First-principles data

Compound	System	Functional	Remark	Effective coordination number of yttrium	Mean bond length of yttrium atoms [Å]	Effective coordination number of hafnium	Mean bond length of hafnium atoms [Å]	Effective coordination number of zirconium	Mean bond length of zirconium atoms [Å]
Hf0.5Zr0.5O2 in the tetragonal P42/nmc structure with Y replacing 6.25% of the cations, charge-balanced by vacancies on 1.56% of the O sites	epitaxially strained to the (111) plane of the polar phase at +3% biaxial strain, in its own lowest-energy orientation, single Hf15Zr15Y2O63 SQS	r2SCAN+rVV10	the tetragonal cell is distorted, and is tetragonal only on average	7.4	2.325	6.3	2.126	6.4	2.148